Within DFT (PBEsol), the band of the C-H stretch of CH bonded to two C (4 modes per cell) at the reacting site after the step Si-H* + CoCp2 → Si-C5H5* + CoH(C5H5) on H/Si(100)-(2×1) at 1 ML coverage (one H on each dimerized Si) (1.2 nm² cell) (remark: not checked against measurements; the product may have lower forms) is found to have an out-of-plane IR intensity per cell of 1.0 km/mol. Within rev-vdW-DF2, the band of the antisymmetric Mo-N stretch of N bonded to C and three Mo (the higher in wavenumber of 2 such; one mode per cell) at the reacting site after the step NMe2* → NMe* + CH3* (earlier: NMe2 is adsorbed alone) on clean Mo(110) (1.1 nm² cell) (remark: not checked against measurements; the product may have lower forms) is found to have an out-of-plane IR intensity per cell of 0.0 km/mol. The band of the symmetric N-C stretch of CH2 bonded to C and N (mixed with the C-C stretch of CH3 bonded to C; rock of CH3 bonded to C; the higher in wavenumber of 2 such; one mode per cell) at the reacting site before the step O-H* + O-SiH2(NEt2)* → (O)2SiH2* + HNEt2 (earlier: SiH2(NEt2)2 binds at O-H and loses NEt2 as HNEt2) on amorphous InGaZnO4 with 6.9 OH/nm² (1.2 nm² cell) was studied in rev-vdW-DF2 (remark: not checked against measurements; one small patch, and a learned potential made the glass), where its out-of-plane IR intensity per cell equals 10 km/mol. Within r2SCAN+rVV10, the band of the wag of NH2 bonded to Si (one mode per cell) at the reacting site after the step N-H* + SiMe3(NMe2) → N-SiMe3* + HNMe2 on (10-10)-oriented β-Si3N4 with 4.5 NH2 and 4.5 NH surface species per nm² (1.3 nm² cell) (remark: not checked against measurements; the product may have lower forms; less sure, as it couples to atoms that were held) is found to have an out-of-plane IR intensity per cell of 27 km/mol. The band of the symmetric C-H stretch of CH3 bonded to N (2 modes per cell) at the reacting site after the step O-SiMe3* + Sn(NMe2)4 → O-Sn(NMe2)3* + SiMe3(NMe2) (earlier: SiMe3(NMe2) binds at O-H and loses NMe2 as HNMe2) on α-cristobalite SiO2(101) surface with 4.9 single silanol groups per nm² (1.6 nm² cell) was studied in r2SCAN+rVV10 (remark: not checked against measurements; the product may have lower forms), where its out-of-plane IR intensity per cell equals 3.9 km/mol. The band of the antisymmetric C-H stretch of CH3 bonded to Al and Ru (one mode per cell) at the reacting site after the step AlMe3 → AlMe2* + Me* on Ru(0001), with a quarter layer of O in hcp hollows (2×2) (1.0 nm² cell) was studied in DFT (PBEsol) (remark: not checked against measurements; the product may have lower forms), where its out-of-plane IR intensity per cell equals 0.0 km/mol. Within DFT (PBEsol), the band of the rock of CH3 bonded to Si (mixed with the bend of OH bonded to two Al; the highest in wavenumber of 3 such; 3 modes per cell) at the reacting site before the step O-SiMe3* + AlMe3 → O-AlMe2* + SiMe4 (earlier: SiMe3(NMe2) binds at O-H and loses NMe2 as HNMe2) on hydroxylated α-Al2O3(0001) surface with 15.3 bridging OH groups per nm² (1.4 nm² cell) (remark: not checked against measurements) is found to have an out-of-plane IR intensity per cell of 11 km/mol. The band of the rock of CH3 bonded to N (the 3rd highest in wavenumber of 3 such; one mode per cell) at the reacting site before the step SiMe3* → SiMe2* + Me* (earlier: SiMe3(NMe2) dissociates at its bond to NMe2) on clean Ir(111) (1.0 nm² cell) was studied in r2SCAN+rVV10 (remark: not checked against measurements), where its out-of-plane IR intensity per cell equals 0.0 km/mol. Within rev-vdW-DF2, the band of the bend of OH bonded to two Hf (the 4th highest in wavenumber of 5 such; 2 modes per cell) at the reacting site after the step O-H* + (O)2HfCl2* → (O)3HfCl* + HCl (earlier: HfCl4 binds at O-H and loses Cl as HCl, then the grafted group loses Cl as HCl to another O-H; one surface proton had also moved) on hydroxylated (001)-oriented monoclinic HfO2 surface with 7.6 × 10¹⁴ bridging OH/cm² (1.1 nm² cell) (remark: not checked against measurements; the product may have lower forms) is found to have an out-of-plane IR intensity per cell of 29 km/mol.